Computed values

bond-order (force field) predicts that cadmium telluride(110) surface (6.9 Å thick) has a surface energy σ of 0.57 J/m². MACE-MPA-0 (machine-learned potential) predicts that cubic tantalum(110) surface (Im-3m, cubic) (18.5 Å thick) has a surface energy σ of 2.21 J/m². As measured, Ta (Im-3m) has a mean surface energy of 2.5 J/m² (solid at melting point). MACE-MPA-0 (machine-learned potential) predicts that hexagonal Cu-Sn compound Cu3Sn(0001) surface (P6_3/mmc, hexagonal) (4.3 Å thick) has a surface energy σ of 0.78 J/m². DFT (PBE) gives the (11-20) surface of AlCo (P-6m2) (4.1 Å film) (remark: doubtful: it includes the strain energy of another functional's geometry) a surface energy σ of 2.28 J/m². DFT (PBEsol) gives α-quartz silica(0001) surface (P3_121, trigonal) (9.1 Å thick) a surface energy σ of 2.40 J/m². As measured, SiO2 (quartz, P3121) has a mean surface energy of 0.78 J/m² (powder). SevenNet-0 (machine-learned potential) predicts that β-silicon nitride(0001) surface (P6_3/m, hexagonal) (4.4 Å thick) has a surface energy σ of 2.73 J/m². Experiment gives Si3N4 (phase not stated) a mean surface energy of 1.8 J/m² (clean powder surface). LDA (VWN) gives the (110) face of white tin (tin) (8.2 Å thick) (remark: doubtful: it includes the strain energy of another functional's geometry) a surface energy σ of 0.74 J/m². In the lab, Sn (I41/amd) shows a mean surface energy of 0.685 J/m² (solid-vapour, at the melting point). PET-OMat-S+D3(BJ) (machine-learned potential) gives the (001) surface of SiS2 (Pa-3) (5.7 Å film) (remark: doubtful: the cells may differ in a second way, such as a distortion that only some of them made, so their differences needn't come from the stated change) a surface energy σ of -0.18 J/m². DFT (PBEsol) gives the (111) surface of Cu2O (Pn-3m) (7.4 Å film) a surface energy σ of 0.93 J/m². PET-OMat-S (machine-learned potential) gives orthorhombic W-Mo compound WMo(001) surface (Imma, orthorhombic) (4.4 Å thick) a surface energy σ of 2.84 J/m². DFT (PBE) gives the (010) face of monoclinic KYC4 (potassium yttrium carbide) (C2/m, monoclinic) (9.7 Å thick) a surface energy σ of 0.62 J/m². DFT (PBE) gives indium phosphide(110) surface (4.2 Å thick) (remark: doubtful: it includes the strain energy of another functional's geometry) a surface energy σ of 0.47 J/m². As measured, the (110) surface of InP (F-43m) has a surface energy of 0.86 J/m² ((110) face, fracture surface energy).